Calculated properties

Q: What does r2SCAN+rVV10 give for a surface Cu atom (bonded to 9 Cu, and to Br of the adsorbate; level with the adsorbate-free surface's top heavy atom; one of 3 alike) beside reacted BrF3 (split into Br (on Cu) and 3 × F (on Cu)) on pristine Cu(111) (coverage = 1.14/nm2) (remark: other products may be lower)?
A: The min. Cu-Cu bond distance is 2.45 angstrom, the maximum Cu–Cu bond length is 2.55 angstrom and the Cu(surface)-Br(adsorbate) bond distance is 2.50 angstrom.

Q: What does LC-ωPBE-D3(BJ)/SMD//B3LYP-D4 with no outer waters give for the aqueous conversion of [Ga(C2O4)(OH)(H2O)3] (octahedral, singlet, ligand bound by 2 carboxyl O) to [Ga(C2O4)(OH)(H2O)2] (trigonal bipyramidal, singlet, ligand bound by 2 carboxyl O) (balanced by liquid water; ligand, in any protonation state: oxalate) (remark: not checked against measurements)?
A: The change in standard Gibbs free energy at 25 °C is 6.2 kJ mol⁻¹.

Task: estimate the r2SCAN with a full core hole result for an O atom (neighbours Ga at 1.88 Å (which has 4 O), Zn at 2.02 Å (4 O), Zn at 2.03 Å (5 O), Zn at 2.05 Å (4 O)) in amorphous phase of In-Ga-Zn-O with 1:3:6 cation stoichiometry (quenched, defect-free, sample ID 2, 1 eV broadening applied, energy calibrant: measured ZnO peak) (remark: not checked against measurements; a learned potential made the glass).
Answer: oxygen K-edge photoabsorption cross section at peak 1 of 3 1.09 Mb, O K-edge XAS peak cross-section (peak 2 of 3) 1.11 Mb and absolute height of the 3rd of 3 oxygen K-edge absorption peaks 0.56 Mb

Task: estimate the ωB97M-V//ωB97X-D3(BJ) result for the gas-phase ligand exchange Nb(CH3O)5 + Si2H6 → NbH(CH3O)4 + CH3OSiH2SiH3.
Answer: transmission coefficient κ (Eckart tunneling, highest TS, 100 °C) 1, transmission coefficient κ (Eckart tunneling, highest TS, 200 °C) 1, transmission coefficient κ (Eckart tunneling, highest TS, 300 °C) 1 and transmission coefficient κ (Eckart tunneling, highest TS, 400 °C) 1